DFT results

formula	system	method	remark	result
a-HfO2 on monolayer WS2	O atom (bonded to 4 Hf at 2.08 to 2.41 Å; 4.6 Å from the defect's centre; 5.2 Å into the amorphous HfO2 from the other interface) at an O vacancy (charge +2; 4.2 Å into the amorphous HfO2 from the interface) in a stack	PBEsol ΔSCF on HSE06+D3(BJ) geometries	atoms' shifts narrowly missed their lab check; one small model of the interface	change in the same atom's O 1s binding energy on introducing the defect 0.46 eV; O 1s chemical shift due to initial-state effects, relative to the same atom in the defect-free system 0.62 eV; screening part of the defect-induced O 1s core-level shift (same atom, with vs. without the defect) -0.16 eV
amorphous InZnO_x (In/Zn = 2/1)	O atom (neighbours Zn at 1.94 Å (which has 4 O), Zn at 1.95 Å (4 O), In at 2.01 Å (5 O); 2.44 Å from the defect) at an O vacancy holding two H (charge 0; as two H on metals; the missing O was bonded to 1 In and 2 Zn; nearest metals Zn at 2.0 Å, In at 2.1 Å, Zn at 2.3 Å, In at 3.4 Å and In at 3.4 Å)	LAK ΔSCF on r2SCAN geometries	not checked against measurements; a learned potential made the glass	O 1s core-level binding energy shift relative to the O average in the defect-free film -0.27 eV
nitrided SiO2 on Si0.75Ge0.25(110) coherently strained to Si	O atom (bonded to 2 Si at 1.61 to 1.66 Å with an angle of 145°; 3.4 Å from the defect's centre; 0.5 Å into the amorphous SiO2 from the interface) at a Si dangling bond (backed by two Si and one Ge) (charge 0; spin moment 1 μB; 1.0 Å into the Si0.75Ge0.25 from the interface) in a stack	PBEsol ΔSCF on HSE06 geometries	atoms' shifts narrowly missed their lab check; one small model of the interface; the mean of any spin-split line	change in the same atom's O 1s binding energy on introducing the defect -0.02 eV
amorphous HfO2 on amorphous In3GaZn2O8	O atom (bonded to 1 Ga at 1.85 Å and 2 Hf at 2.00 to 2.15 Å; 0.4 Å into the amorphous HfO2 from the interface) in a stack	r2SCAN ΔSCF on HSE06 geometries	atoms' shifts narrowly missed their lab check; one small model of the interface	O 1s BE shift (reference: mean peak position inside the amorphous HfO2 film) 0.68 eV
amorphous ZrO2 on an amorphous SiO2 substrate	O atom (bonded to 3 Zr at 2.00 to 2.39 Å; 1.6 Å from the defect's centre; 2.0 Å into the amorphous ZrO2 from the interface) at an O vacancy (charge +1; spin moment 1 μB; 2.8 Å into the amorphous ZrO2 from the interface) in a stack	HSE06 ΔSCF	atoms' shifts narrowly missed their lab check; one small model of the interface; the mean of any spin-split line; includes a wider rearrangement of the stack; atoms move off their sites	change in the same atom's O 1s binding energy on introducing the defect -0.34 eV
bare In0.5Ga0.5As(110)	O atom (bonded to O, and to As of the surface) of intact adsorbed O2, coverage 0.69 per nm²	r2SCAN ΔSCF on r2SCAN+rVV10 geometries	not checked against measurements; the alloy is an ordered stand-in; a bond of the surface opens; less sure, as electrons probably drifted into a level that the hole pulls down	XPS chemical shift of O 1s vs. O bonded to 2 H in H2O(g) -3.39 eV; O 1s final-state shift (screening part only) vs. O bonded to 2 H in H2O(g) -5.22 eV
adsorbate-free Ni(111)	O atom (in C6H5CoO; bonded to C, and to Ni of the surface) of the adsorbed product of the step CoCp(CO)2 → Co(C5H5)(CO)* + CO*, at a coverage of 1.20/nm²	RPBE ΔSCF on r2SCAN+rVV10 geometries	not checked against measurements; the product may have lower forms	EB(O 1s) plus adsorbate-free surface work function, minus EB of O bonded to C in gaseous CoCp(CO)2 -3.12 eV
Si(001)–Si4O5N2 interface	O atom (bonded to 2 Si at 1.62 to 1.64 Å with an angle of 136°; 2.7 Å from the defect's centre; 0.1 Å into the Si from the interface) at interstitial O (charge 0; 0.5 Å into the Si from the interface) in a stack	PBEsol ΔSCF on HSE06 geometries	atoms' shifts narrowly missed their lab check; one small model of the interface	change in the same atom's O 1s binding energy on introducing the defect 0.24 eV; O 1s chemical shift due to initial-state effects, relative to the same atom in the defect-free system 0.06 eV; screening part of the defect-induced O 1s core-level shift (same atom, with vs. without the defect) 0.18 eV